Formula, Space group, Functional, Remark, Average electron effective mass [mₑ]
ordered Mg0.5Zn0.5Br2, No. 10, GLLB-SC, doubtful, 0.75